When the band of the bend of OH bonded to Si (the lower in wavenumber of 2 such; one mode per cell) at the reacting site after the step O-SiH2I* + H2O → O-SiH2(OH)* + HI (earlier: SiH2I2 binds at O-H and loses I as HI) on α-cristobalite SiO2(101) slab bearing 4.9 single silanols (≡Si-OH) per square nanometer of surface (in-plane cell area of 1.6 nm²) is calculated with DFT (PBEsol) (remark: such values missed their lab check in r2SCAN+rVV10; the product may have lower forms), the band position (harmonic approximation) is 1050 1/cm.